First-principles data

At the HSE06 level, interstitial N in bixbyite In2O3 (space group Ia-3) (charge +2, spin 1/2, about C1 symmetry, nucleus: In with 5 O at 2.09 to 2.23 Å and 1 N at 2.29 Å, 2.29 Å from the atom with the most spin) (remark: the isotropic part lacks core polarization) shows a ¹¹⁵In isotropic hyperfine constant of 27.1 MHz and a ¹¹⁵In anisotropic HF coupling A_aniso (A∥ = A_iso + 2A_aniso) of 2.72 MHz.